DFT results

SnGe (Cm), neutral Ge-on-Sn antisite (next to 3 Ge and 1 Sn), 36-atom cell, Ge-rich; DFT (PBEsol); formation energy 0.20 eV